Compound  Symmetry  Case  Method  Volume [Å³/atom]
Co3Fe  #123  under biaxial strain of +1% in the (001) plane  PBEsol  10.7